First-principles data

Calculations on FeCo2Al3(110) (space group P4/mmm) (8.0 Å thick film) with r²SCAN (remark: doubtful) yield a surface energy of 2.07 J/m2.
Calculations on a substitutional silver impurity at the iridium site (AgIr) in Ca2Ir2GaAl (space group C2/c) (sublattice concentration 1/8) with optPBE-vdW (remark: doubtful: it includes the strain energy of another functional's geometry) yield a substitution energy of 1.08 eV.
With r²SCAN, we obtain for Pt5PdGe2Si (space group Cm) a density of states within about 0.4 eV of the Fermi level of 0.203 states/eV per atom.
Calculations on Hf2CoSn(010) (space group P21/m) (5.4 Å thick film) with HSEsol+SOC yield a density of states within about 0.2 eV of the Fermi level of 0.446 states/eV per atom.
With vdW-DF2, we obtain for LaCuNiGe2 (space group P4/nmm) (remark: doubtful: it includes the strain energy of another functional's geometry) a formation energy of -0.45 eV/atom.
Calculations on LaRhIn(10-10) (space group P-62m) (19.6 Å thick film) with HSE06 yield a work function of 2.81 eV.
With PBEsol, we obtain for K4AgCl5 (space group I4) (remark: without LO-TO splitting) a highest zone-center phonon frequency of 186 cm-1.
With HSE06, we obtain for a neutral K interstitial in Rb2KYF6 (space group P21/c) (40-atom cell) (remark: doubtful) a net spin moment of the cell of 0.000 μB and a largest spin moment on one atom of 0.000 μB.
With PBEsol, we obtain for the (110) surface of PdAu3Al (space group C2/m) (11.4 Å film) a work function of 4.79 eV.
With revPBE0, we obtain for a substitutional bismuth impurity at the germanium site (BiGe) in wurtz-stannite Li2CdGeO4 (sublattice concentration 1/4) a calculated gap between filled and empty levels of 1.887 eV, a net spin moment of the cell of 1 μB and a largest spin moment on one atom of 0.210 μB.
With r²SCAN, we obtain for VCr2Fe6 (space group Immm) (remark: doubtful) a density of states within about 0.4 eV of the Fermi level of 0.764 states/eV per atom, a spin polarisation near the Fermi level of -35.38 % and a largest spin moment on one atom of 2.710 μB.
Calculations on As substituting for Te (next to 3 Ta) in TaW3Se6Te2 (space group P3m1) (1 in 6) with LDA yield a density of states within about 0.4 eV of the Fermi level of 0.272 states/eV per atom.
Calculations on a neutral calcium antisite on the ruthenium site (CaRu) in Ca2RuZn3 (space group R-3m) (24-site supercell, all Δμ = 0 relative to the elemental phases) with SG4 (remark: doubtful: it includes the strain energy of another functional's geometry) yield a formation energy of 1.55 eV.
With HLE17, we obtain for a neutral magnesium antisite on the zinc site (MgZn) in Mg3Pt4Zn (space group I4/mmm) (32 atoms per supercell) a density of states within about 0.4 eV of the Fermi level of 0.235 states/eV per atom.
Calculations on BaCaCu2Si2(11-20) (space group P-3m1) (6.1 Å thick film) with vdW-DF3-opt1 yield a work function of 3.21 eV.
With r2SCAN+SOC, we obtain for Mg4PtPdGe2(11-20) (space group P-6m2) (10.9 Å thick film) a work function of 4.19 eV.
With PET-MAD-S 1.6 (machine-learned potential), we obtain for Na2CdSiSe4 (space group I-42m) a volume of 23.8 Å³/atom.
With r²SCAN, we obtain for the (101) surface of Fe6Co (space group I4/mmm) (8.3 Å film) a density of states within about 0.2 eV of the Fermi level of 0.547 states/eV per atom, a spin polarisation near the Fermi level of -50.14 % and a largest spin moment on one atom of 3.243 μB.
With r²SCAN, we obtain for a neutral silicon antisite on the gallium site (SiGa) (4-fold site) in BaGa3Si (space group I4mm) (45-site supercell, all Δμ = 0 relative to the elemental phases) a formation energy of 0.71 eV.
Calculations on a neutral indium interstitial (In(i)) in MgLa2InN (space group P4/mmm) (30 atoms per supercell) with r2SCAN+D3(BJ)-ATM yield a density of states within about 0.4 eV of the Fermi level of 0.393 states/eV per atom.
With PBEsol, we obtain for a substitutional phosphorus impurity at the arsenic site (PAs) (next to 4 Ti) in Ba2Ti2Fe2As4O (space group Fmmm) (sublattice concentration 1/12) a substitution energy of -0.17 eV.
With r²SCAN, we obtain for a neutral vacant aluminum site (VAl) (next to 4 As) in Al3PAs2 (space group I-4m2) (30 atoms per supercell) an onset of strong absorption (10 per μm) of 0.922 eV, a reflectance at 589 nm of 20.24 %, a refractive index at 589 nm of 2.608, an extinction coefficient at 589 nm of 0.248, a refractive index at 193 nm of 1.525 and an extinction coefficient at 193 nm of 2.749.
With PBEsol, we obtain for the (100) surface of MgTe (space group P42/mnm) (3.9 Å film) an ionization energy of 5.76 eV.
With r²SCAN, we obtain for Bi substituting for Si in Ta4SiSe8 (space group F-43m) (1 in 4) a substitution energy of -0.33 eV.